Computed values

Compound & Symmetry & Case & Functional & Remark & Formation energy relative to the most stable Si site in the extreme Al-rich limit, where a native defect has zero formation energy [eV] & Formation energy relative to the most stable Si site in the extreme Sc-rich limit, where a native defect has zero formation energy [eV] & Formation energy relative to the most stable Si site, at the midpoint of the chemical potential range [eV] \\
\hline
scandium trialuminide & Pm-3m & silicon incorporated on the aluminum sublattice & RPBE & not checked against measurements & 0.00 & 0.00 & 0.00 \\